DFT results

ErSF in P4/nmm, #129 by r²SCAN -> mean Bader basin volume (Er) 13.1 Å³, mean Bader basin volume (S) 22.9 Å³, mean Bader basin volume (F) 10.9 Å³
Ga$_4$MnMgSe$_8$ in C2, #5 by r2SCAN+rVV10 -> mean Bader basin volume (Mg) 6.8 Å³, mean Bader basin volume (Mn) 15.3 Å³, mean Bader basin volume (Ga) 14.5 Å³, mean Bader basin volume (Se) 33.5 Å³